A neutral Si-on-Rh antisite in TiRh2Si (I4/mmm) (32-atom cell) was studied in r2SCAN, where its DOS near E_F (about ±0.4 eV) equals 0.486 states/eV per atom.
Nb₂Mo₃S₇Se₃ (Cm) was studied in r2SCAN+D3(BJ), where its volume equals 19.2 A^3/atom.
the ScPo (112̄0) surface (P6₃/mmc) (6.0-Å-thick slab) was studied in r2SCAN+D3(BJ), where its DOS near E_F (about ±0.2 eV) equals 0.799 states/eV per atom.
Within mBEEF, a neutral Ba-site vacancy (8-fold site) in Ba₃PtAs₄ (Immm) (relative to the pure elements, supercell of 40 atoms) (remark: doubtful: it includes the strain energy of another functional's geometry) is found to have a defect formation energy of 3.36 eV.
Within SevenNet-0 (machine-learned potential), Ge at the Al position (next to 2 Co and 6 Fe) in FeCoAl₂ (Pmma) (1/16 substitution) is found to have an energy of substitution of 0.27 eV.
Within OFR2, Ag substituting for Ni (next to 6 Al and 7 Ni) in Ni5Al3 (Cmmm) (1 in 20) (remark: doubtful: it includes the strain energy of another functional's geometry) is found to have an energy of substitution of 1.60 eV.
Within AM05, the (100) surface of MgVGe (P4/nmm) (9.5 Å film) (remark: doubtful: it includes the strain energy of another functional's geometry) is found to have a surface energy of 1.71 J/m^2.
The (100) surface of SiGe (C2) (3.5 Å film, hydrogen-capped) was studied in MS-PBEl, where its ionization potential equals 6.02 eV.
Mo substituting for Zn in chalcopyrite ZnGeP2 (I-42d) (1 in 8) was studied in PBEsol, where its calculated highest occupied to lowest unoccupied eigenvalue gap equals 0.197 eV and its calculated widest band gap in the vicinity of the Fermi level equals 0.221 eV. As measured, undoped ZnGeP2 (chalcopyrite, I-42d) has a band gap of 2.2 eV (298 K).
MnPd₃PtZn₃ (Pmmm) was studied in PBEsol, where its enthalpy of formation equals -0.49 eV atom⁻¹.
Within PBEsol, the Re₃Ru (100) surface (Imm2) (6.8-Å-thick slab) is found to have a WF of 4.60 eV.
Within WC, the Mg₂TaN₃ (010) surface (C2/m) (13.9-Å-thick slab) is found to have an ionization potential of 4.62 eV.
Cr at the Cd position in wurtz-stannite Ag₂CdSiS₄ (1/4 substitution) was studied in PBEsol+DMFT, where its maximum PM-phase persistent d-shell moment equals 3.949 μB and its largest instantaneous d-shell magnetic moment equals 4.024 μB.
Within Stillinger-Weber (force field), HgZn4STe4 (Imm2) is found to have an arithmetic mean of the Voigt and Reuss shear moduli of 21.18 GPa, a polycrystalline Young's modulus (Hill) of 56.60 GPa, a Poisson's ratio (Voigt–Reuss–Hill average) of 0.336, a polycrystalline longitudinal sound velocity of 3.765 km/s, a transverse acoustic velocity v_T in polycrystalline form of 1.870 km/s and a θ_D from the mean sound velocity of 206.9 K.
Within rSCAN, a neutral Li vacancy (4-fold site) in Li2S (Pnma) (48-atom cell, Li-rich) (remark: doubtful: it includes the strain energy of another functional's geometry) is found to have a defect formation energy of 3.38 eV.
Within MACE-MPA-0 (machine-learned potential), a neutral Co-on-B antisite in Co8NiB2Si4 (I-42m) (30-atom cell, from the pure elements) is found to have a defect formation energy of 2.43 eV.